[r2SCAN, against HSE06's band edges] CuMgGa2Si3BN8 (Pc), Fe on Ga's site: defect's acceptor level, above the valence-band top = 1.85 eV, defect's deepest level, from the nearer band edge = 1.75 eV
[r2SCAN+rVV10, against HSE06's band edges] MgSb2S4 (#12), Sn_Sb: defect's acceptor level, above the valence-band top = 0.79 eV, defect's deepest level, from the nearer band edge = 0.79 eV
[r2SCAN+rVV10, against HSE06's band edges] BiW2Se4Br3 (P312), As on Se's site: defect's acceptor level, above the valence-band top = 0.22 eV, defect's deepest level, from the nearer band edge = 0.22 eV, peak energy of the acceptor's emission = 1.48 eV, defect's classical barrier to capture = 6.40 eV
[r2SCAN, against HSE06's band edges] BiLu3S6 (#206), Fe_Lu: defect's acceptor level, above the valence-band top = 1.04 eV, defect's deepest level, from the nearer band edge = 1.04 eV
[r2SCAN, against HSE06's band edges] BaCN2 (#140), B_C: defect's acceptor level, above the valence-band top = 1.39 eV, defect's deepest level, from the nearer band edge = 1.39 eV, peak energy of the acceptor's emission = 1.79 eV, defect's classical barrier to capture = 1.24 eV
[r2SCAN, against HSE06's band edges] Zn3Li2Na2S5 (#160), P_S: defect's acceptor level, above the valence-band top = 0.90 eV, defect's deepest level, from the nearer band edge = 0.90 eV, defect's classical barrier to capture = 1.64 eV
[a hydrogen-like model (on r2SCAN+rVV10's band mass)] Zn3BeTe4 (P63mc), P on Te's site (remark: a hydrogen-like estimate): defect's acceptor level, above the valence-band top = 0.09 eV, defect's deepest level, from the nearer band edge = 0.09 eV
[r2SCAN, against HSE06's band edges] BeRb2SiO4 (#216), V_Rb: defect's acceptor level, above the valence-band top = 1.02 eV, defect's deepest level, from the nearer band edge = 1.02 eV
[r2SCAN, against HSE06's band edges] Ga2ZnCuSi3BN8 (#7), Fe_Ga: defect's acceptor level, above the valence-band top = 1.87 eV, defect's deepest level, from the nearer band edge = 1.70 eV
[a hydrogen-like model (on r2SCAN's band mass)] MgNa2SbBr (#129), V_Na (remark: a hydrogen-like estimate): defect's acceptor level, above the valence-band top = 0.03 eV, defect's deepest level, from the nearer band edge = 0.03 eV
[r2SCAN, against HSE06's band edges] AlZn2MgCuSe2S3 (#20), As_Se: defect's acceptor level, above the valence-band top = 0.58 eV, defect's deepest level, from the nearer band edge = 0.58 eV, peak energy of the acceptor's emission = 1.83 eV, defect's classical barrier to capture = 2.08 eV
[r2SCAN+rVV10, against HSE06's band edges] AlPoI (#62), Be_Al: defect's acceptor level, above the valence-band top = 0.69 eV, defect's deepest level, from the nearer band edge = 0.69 eV, defect's classical barrier to capture = 1.74 eV
[a hydrogen-like model (on r2SCAN's band mass)] CuLa4Li3O4Te4 (#111), Ca_La (remark: a hydrogen-like estimate): defect's acceptor level, above the valence-band top = 0.04 eV, defect's deepest level, from the nearer band edge = 0.04 eV
[r2SCAN+rVV10, against HSE06's band edges] Zn2AsBr (I-42d), Li on Zn's site: defect's acceptor level, above the valence-band top = 0.92 eV, defect's deepest level, from the nearer band edge = 0.92 eV
[a hydrogen-like model (on r2SCAN's band mass)] Y4O4TeF2 (#166), H_i (remark: a hydrogen-like estimate): defect's acceptor level, above the valence-band top = 0.04 eV, defect's deepest level, from the nearer band edge = 0.04 eV
[r2SCAN, against HSE06's band edges] CdLaCsTe3 (#63), Ca_La: defect's acceptor level, above the valence-band top = 0.54 eV, defect's deepest level, from the nearer band edge = 0.54 eV
[a hydrogen-like model (on r2SCAN+rVV10's band mass)] BiLaSbI3 (#143), H_i (remark: a hydrogen-like estimate): defect's acceptor level, above the valence-band top = 0.09 eV, defect's deepest level, from the nearer band edge = 0.09 eV
[r2SCAN, against HSE06's band edges] LiAgSiS3 (C2221), P on S's site: defect's acceptor level, above the valence-band top = 1.39 eV, defect's deepest level, from the nearer band edge = 1.39 eV
[a hydrogen-like model (on r2SCAN+rVV10's band mass)] GaC2H6TeCl (#1), Zn_Ga (remark: a hydrogen-like estimate): defect's acceptor level, above the valence-band top = 0.22 eV, defect's deepest level, from the nearer band edge = 0.22 eV
[r2SCAN, against HSE06's band edges] Y3Sb5O12 (#217), N_O: defect's acceptor level, above the valence-band top = 1.16 eV, depth of N's deepest level = 1.16 eV
[a hydrogen-like model (on r2SCAN's band mass)] CuBTe2 (I-42d), interstitial H (remark: a hydrogen-like estimate): defect's acceptor level, above the valence-band top = 0.03 eV, defect's deepest level, from the nearer band edge = 0.03 eV
[r2SCAN+rVV10, against HSE06's band edges] wurtzite BeTe, Sb_Te: defect's acceptor level, above the valence-band top = 0.27 eV, defect's deepest level, from the nearer band edge = 0.27 eV, peak energy of the acceptor's emission = 2.49 eV, defect's classical barrier to capture = 11.26 eV
[r2SCAN+rVV10, against HSE06's band edges] SbAs2I9 (#1), Ge_As: defect's acceptor level, above the valence-band top = 0.64 eV, defect's deepest level, from the nearer band edge = 0.64 eV, peak energy of the acceptor's emission = 1.53 eV, defect's classical barrier to capture = 1.60 eV
[a hydrogen-like model (on r2SCAN's band mass)] AgZn2InS4 (Pmn21), Li on Zn's site (remark: a hydrogen-like estimate): defect's acceptor level, above the valence-band top = 0.11 eV, defect's deepest level, from the nearer band edge = 0.11 eV